First-principles data

| formula | symmetry | system | functional | computed widest gap near the Fermi level [eV] | computed gap between filled and empty levels [eV] |
|---|---|---|---|---|---|
| MgCd6ZnSe8 | I-4m2 | S_Se defect (next to 3 Cd and 1 Mg), 1 out of 16 | r2SCAN+rVV10 | 1.315 | 1.315 |